Computed values

Ag4ZnGa3O8 (R-3m, no. 166) by r2SCAN → formation energy -1.27 eV per atom